Computed values

A N interstitial defect in 4H-carborundum (4H polytype, charge state -1) was studied in HSE06 (partly with r²SCAN force constants) + T-matrix (remark: not checked against measurements; the defect's scattering is probably a little low; a charged defect's resonance can depend on the cell's size; from a small supercell, whose images affect the defect strongly), where its ν_res, lowest resonant scattering frequency of phonons, sharp or broad, from phase shifts equals 4.1 THz.